Computed values

Crystal; System; Functional; Remark; Energy of mixing from 0.937 NaCl-type BaO + 0.063 NaCl-type CaO [meV per formula unit]
Ca-doped rock-salt BaO (1 Ca replacing Ba in 16 formula units); stress-free; r2SCAN+rVV10; not checked against measurements; 48.2